DFT results

Task: estimate the DD-r2SCAN result for a F_O-Ba_Hf pair in baddeleyite-type HfO2 (energetically preferred configuration in each charge state) (remark: its two charges lie on unlike sites or axes; not checked against measurements).
Answer: (1-/3-) defect level above the top of the valence band 6.15 eV, shift per unit pressure of the (-1/-3) defect level measured from the valence band edge, ET − EV 15 meV/GPa and pressure coefficient of the depth of the (-1/-3) charge transition level below the conduction band edge -7 meV/GPa

Q: What does DD-r2SCAN give for a Li_i-C_O pair in alpha-quartz SiO2 (energetically preferred configuration in each charge state) (remark: not checked against measurements)?
A: The (0/1-) defect level above the top of the valence band is 6.23 eV, the shift per unit pressure of the (0/-1) defect level measured from the valence band edge, ET − EV is 13 meV/GPa and the pressure coefficient of the depth of the (0/-1) charge transition level below the conduction band edge is 116 meV/GPa.

Task: estimate the r2SCAN result for Hf on Y's site next to Si on Y's site in cubic Y2O3 in Ia-3 (in its lowest form at each charge) (remark: its two charges lie on unlike sites or axes; not checked against measurements).
Answer: (0/1-) defect level above the top of the valence band 4.26 eV, shift per unit pressure of the (0/-1) defect level measured from the valence band edge, ET − EV 55 meV/GPa and pressure coefficient of the depth of the (0/-1) charge transition level below the conduction band edge -28 meV/GPa

Q: What does HSE06 give for Ni_Al in rhombohedral perovskite LaAlO3 (energetically preferred configuration in each charge state) (remark: not checked against measurements)?
A: The (0/1-) defect level above the top of the valence band is 1.57 eV.

Task: estimate the r2SCAN result for O interstitial in amorphous In-Zn-O (In:Zn = 1:2) (at a site where it rests at charge 0 as a peroxide ion, with O bonded to Zn at 1.97 Å, Zn at 2.08 Å, and O bonded to In at 2.13 Å, In at 2.23 Å, Zn at 2.42 Å) (remark: a learned potential made the glass; not checked against measurements, and a related check on crystals missed; one site in one model; includes a lasting rearrangement of the glass).
Answer: (0/2-) defect level above the top of the valence band 0.53 eV

Task: estimate the r2SCAN result for Ni interstitial in a-Y2O3 (mean of per-cell minimum-energy sites) (remark: not checked against measurements; a learned potential made the glass).
Answer: (3+/2+) defect level above the top of the valence band 0.40 eV, (2+/1+) defect level above the top of the valence band 1.76 eV and (1+/0) defect level above the top of the valence band 2.59 eV

Q: What does DD-RSH-CAM give for Pt_Al in YAl3N4 in Cm, No. 8 (chemically ordered alloy, 2a site, 4 N neighbors, mean bond length 1.95 Å) (remark: spin-orbit coupling matters here, and is left out; less sure for a partly filled d or f shell; a charge may not be stable)?
A: The (1-/2-) defect level above the top of the valence band is 2.99 eV, the (1-/2-) defect level below the bottom of the conduction band is 1.27 eV, the (2-/3-) defect level above the top of the valence band is 3.13 eV and the (2-/3-) defect level below the bottom of the conduction band is 1.13 eV.

Task: estimate the r2SCAN+rVV10 result for substitutional Pb on the Se site in freestanding 2H-MoSe2 monolayer (remark: such values missed their lab check).
Answer: (1-/2-) defect level above the top of the valence band 2.05 eV, (1-/2-) defect level below the bottom of the conduction band -0.48 eV and absolute (-1/-2) transition level (vacuum level = 0) -3.53 eV